First-principles data

With r2SCAN+rVV10, we obtain for the band of the antisymmetric Si-O stretch of O bonded to two Si and Y (one mode per cell) at the reacting site after the step Y-O-H* + HfCl4 → Y-O-HfCl3* + HCl (earlier: YCp3 binds at O-H and loses Cp as CpH, then H2O replaces the grafted group's Cp with OH, releasing CpH (twice)) on α-cristobalite SiO2(101) with 4.9 single silanols per nm² (1.6 nm² cell) (remark: such values missed their lab check in r2SCAN+rVV10; one OH had gained or lost an atom beforehand, which the equation doesn't show; the product may have lower forms) a harmonic wavenumber of 1046 cm-1 and a harmonic wavenumber with D in place of H of 1044 cm-1.